Computed values

We ran N12 on a (010)-oriented surface of Ag2Cu3In intermetallic in Cm (film 9.1 angstroms in thickness) (remark: doubtful: it includes the strain energy of another functional's geometry) and found that its surface energy γ is 1.17 J/m². When the TaSiC2 (010) surface in Cm (film 6.5 angstroms in thickness) is calculated with r2SCAN+SOC (remark: doubtful: it includes the strain energy of another functional's geometry), the surface energy γ is 2.00 J/m². We ran PET-MAD-S 1.6 (machine-learned potential) on a (101)-oriented surface of Zr8Au intermetallic in I4/mmm (film 11.6 angstroms in thickness) and found that its surface energy γ is 1.77 J/m². We ran MACE-MPA-0 (machine-learned potential) on a (100)-oriented surface of palladium zinc oxide (Pd3Zn2O8) in C2/m (film 9.4 angstroms in thickness) and found that its surface energy γ is 0.29 J/m². We ran HSE06 on the CmPd3 (111) surface in Pm-3m (film 4.7 angstroms in thickness) (remark: not the ground state; doubtful: it includes the strain energy of another functional's geometry) and found that its surface energy γ is 1.23 J/m². When the barium hexafluorotitanate (11-20) surface in R-3m (film 14.8 angstroms in thickness) is calculated with HSE06, the surface energy γ is 0.18 J/m². When a (110)-oriented surface of Y3AgZn2 intermetallic in P4/mmm (film 7.5 angstroms in thickness) is calculated with r2SCAN+D3(BJ), the surface energy γ is 1.36 J/m². When a (110)-oriented surface of Rh8Cu intermetallic in I4/mmm (film 11.3 angstroms in thickness) is calculated with PET-OMat-S (machine-learned potential), the surface energy γ is 2.33 J/m². We ran PBEsol on the (11-20) surface of Sc4Pd2AuIn in R-3m (4.7 Å film) and found that its surface energy γ is 1.20 J/m². When the tetragonal barium peroxide (100) surface (film 15.1 angstroms in thickness) is calculated with PBEsol, the surface energy γ is 0.99 J/m². When a (11-20)-oriented surface of strontium gold phosphide (SrAuP) in P63/mmc (film 6.5 angstroms in thickness) is calculated with r2SCAN, the surface energy γ is 0.91 J/m². We ran r2SCAN+SOC on the (110) surface of W8Mo in I4/mmm (20.0 Å film) (remark: doubtful: it includes the strain energy of another functional's geometry) and found that its surface energy γ is 3.56 J/m².